At the r2SCAN on HSE06 geometries level, a complex of a missing O atom and a Nb-on-Hf substitution in monoclinic HfO$_2$ (P2$_1$/c, no. 14) (charge -2, spin 1/2, on the O site with 4 Hf at a mean 2.20 Å, about C1 symmetry, nucleus: Nb with 6 O at 2.08 to 2.36 Å, part of the defect and with the most spin) (remark: not checked against measurements) shows a ⁹³Nb quadrupolar coupling constant (C$_Q$) of -26.2 MHz.